Simulation summary

When a free-standing (001) film of 6 cation layers cut from tetragonal (P42/nmc) ZrO2 (indexed on a 3.6 × 3.6 × 5.2 Å cell, with 2 H2O taken up on each face per 26 Å² cell) is calculated with r2SCAN+rVV10 (remark: not checked against measurements; the film left that phase as it relaxed, and what it became depends on the search), the excess normal force per unit width per face along the 5.08 Å cell edge (positive in tension) is -5.48 N/m, the surface excess stress per side of the slab, at right angles to the 5.08 Å cell axis (negative if compressive) is -5.48 N/m and the absolute off-diagonal in-plane component of the excess stress tensor per face, with one axis along the 5.08 Å cell edge is 0.84 N/m.